First-principles data

| Formula | Symmetry | Case | Theory | Remark | Result |
|---|---|---|---|---|---|
| bare Si(111), with adatoms and rest atoms (2×2) | - | S atom (bonded to H and C, and to Si of the surface) of intact adsorbed EtSH, coverage 0.65 per nm² | PBEsol ΔSCF on r2SCAN+rVV10 geometries | not checked against measurements; the real surface's full reconstruction is left out; at best metastable, as a reacted form is lower; less sure, as electrons probably drifted into a level that the hole pulls down | binding-energy shift ΔEb of the S 2p3/2 photoelectron peak from that of S bound to H and C in gas-phase EtSH 0.14 eV |
| monoclinic ZrO2 | P21/c, #14 | strontium-tantalum pair (Sr_{Zr}–Ta_{Zr}), charge 0, spin 1/2, about C1 symmetry, nucleus: Zr with 7 O at 1.98 to 2.47 Å, 2.1 Å from the atom with the most spin | r2SCAN on HSE06 geometries | this charge is never the stable one | e²qQ/h (⁹¹Zr) -51.8 MHz; Voronoi spin population of the atom -0.013 electrons |
| isolated Bi adatom on clean β-Mo2N(001) | - | - | RPBE | the same calculation in r2SCAN+rVV10 missed its lab check on barriers | Ed (hopping, easiest direction) 1.396 eV |
| β-Ga2O3 | - | zirconium-vacancy pair (Zr_{Ga}–V_{O}), on an Ga site with 6 O neighbours (mean 2.00 Å) and an O site with 4 Ga neighbours (mean 2.01 Å), total moment 1 μB at q = +2 and 0 μB at q = +1, metastable geometry at q = +2 and +1 | r2SCAN | one charge is never the lowest (negative U); the pair isn't bound at some charges; such values missed their lab check | Franck–Condon shift dFC in charge state +2, from the geometry of charge state +1 1.11 eV; Huang–Rhys factor for lattice relaxation after the charge-state change +1 → +2, evaluated in charge state +2 39; effective phonon energy ħΩ in charge state +2, along the +2/+1 configuration coordinate 23 meV; Franck–Condon shift dFC in charge state +1, from the geometry of charge state +2 1.10 eV; Huang–Rhys factor for lattice relaxation after the charge-state change +2 → +1, evaluated in charge state +1 34; effective phonon energy ħΩ in charge state +1, along the +2/+1 configuration coordinate 26 meV |